DFT results

Task: estimate the r2SCAN result for interstitial O in a-InGaZnO4 cooled at a rate of 3 K ps⁻¹ (charge -1, with O bonded to Zn at 2.01 Å, Ga at 2.01 Å, In at 2.28 Å) (remark: a learned potential made the glass).
Answer: net atomic charge of that O from Bader analysis -0.88 e